First-principles data

transition-state theory on HSE06-D3(BJ)//r2SCAN+rVV10 with a CCSD(T) cluster correction run on one-OH-one-H-per-dimer Si(100)-(2×1) with all OH on the same side of the row, etch step (*Si)2(*SiH)Si(OH) + HF(g) + H2O(g) → (*Si)(*SiH)SiF(OH) + *SiH + H2O(g) (HF breaking the Si-Si back bond, with H2O as the proton's relay), 1.18 nm² cell (remark: r2SCAN+rVV10 missed its lab check on barriers; a higher saddle may lie on the way) finished: log10(k/s⁻¹) from the adsorbed state at 25 °C = -20.9, log10(k/s⁻¹) from the adsorbed state at 250 °C = -6.6, log10(k/s⁻¹) from the adsorbed state at 600 °C = 1.0
transition-state theory on HSE06-D3(BJ)//r2SCAN+rVV10 run on α-cristobalite SiO₂(101) with 4.9 Q3 silanols (single Si-OH) per nm², reaction O-WF5* + H2O + H2O → O-WF4(OH)* + HF + H2O (co-reactant's ligand exchange; following O-H* + WF6 → O-WF5* + HF; the grafted W is bonded to one O of the surface), 1.63 nm² cell (remark: r2SCAN+rVV10 missed its lab check on barriers; the products lie above the transition state) finished: log10(k/s⁻¹) from the adsorbed state at 100 °C = -0.7, log10(k/s⁻¹) from the adsorbed state at 200 °C = 1.9, log10(k/s⁻¹) from the adsorbed state at 300 °C = 3.6, log10(k/s⁻¹) from the adsorbed state at 400 °C = 4.8
transition-state theory on HSE06-D3(BJ)//r2SCAN+rVV10 run on otherwise clean 2×1 surface of fully strained Si₀.₅Ge₀.₅(001) on Si, in-plane strain −2.0%, reaction SiCl2* → SiCl* + Cl* (decomposition of an adsorbed fragment; the group's Cl moves to a surface Ge atom that is bonded to its site) bridging neighbouring atoms of two dimers in one row (Si and Si), 2.36 nm² cell (remark: r2SCAN+rVV10 missed its lab check on barriers; one random arrangement of the alloy; the reference surface relaxed to a lower form) finished: log10 of the rate constant in s⁻¹ at 400 °C = 7.1, log10 of the rate constant in s⁻¹ at 600 °C = 8.3, log10 of the rate constant in s⁻¹ at 800 °C = 9.2, log10 of the rate constant in s⁻¹ at 1000 °C = 9.7